Computed values

With DFT (r2SCAN), we obtain for NaCaTlSn (space group F-43m) a unit-cell edge length a of 7.623 Å, a ρ of 5.791 g/cm^3, a nearest-neighbor distance averaged over all atoms of 3.301 Å and an average distance between Na and its 8 nearest neighbours of 3.301 Å.
With AM05, we obtain for a (100) slab of Y8Al (space group I4/mmm) (10.4 Å slab) (remark: doubtful: it includes the strain energy of another functional's geometry) a surface energy per unit area of 1.3 J m⁻².
With DFT (r2SCAN), we obtain for a (110) slab of CaMgYZn (space group P4mm) (5.0 Å slab) a D(E) averaged from about 0.2 eV below to about 0.2 eV above EF of 0.630 states/eV per atom.
With hybrid DFT (HSE06), we obtain for the (110) surface of BaSr3Zn2 (space group C2/m) (12.8 Å film) a calculated electronic band gap of 0.0 eV.
With HSEsol, we obtain for Sb5Se8 (space group F-43m) a D(E) averaged from about 0.4 eV below to about 0.4 eV above EF of 0.192 states/eV per atom.
With r²SCAN+SOC, we obtain for the (10-10) surface of Sc3Pd2Al3Si (space group P-62m) (18.4 Å film) a calculated electronic band gap of 0.0 eV.
With DFT-PBEsol, we obtain for neutral Sc on the Co site (Sc(Co)) in ScRh2CoB (space group P4/mmm) (30-atom simulation cell, with respect to the elemental phases) an energy of formation of 0.5 eV.
Calculations on Ru replacing W (Ru(W)) in WAl5 (space group P6322) (1/6 substitution) with HSE12s yield a D(E) averaged from about 0.4 eV below to about 0.4 eV above EF of 0.180 states/eV per atom.